First-principles data

r2SCAN, averaged at 300 K run on tetragonal yttrium thorium molybdenum oxide (Y2Th3MoO12) (P4/nbm) finished: mean hole mass = 1.78 mₑ
r2SCAN run on tetragonal NaPt2Al intermetallic (I4/mmm) finished: net moment = 0.00 μB per atom
r2SCAN, from the optical spectrum run on trigonal lithium platinum antimonide (Li5Pt3Sb3) (P3m1) finished: plasma energy of the free electrons = 4.71 eV
HSE06 run on tetragonal LaBi2O4I (P4/mmm) finished: theoretical band gap = 1.99 eV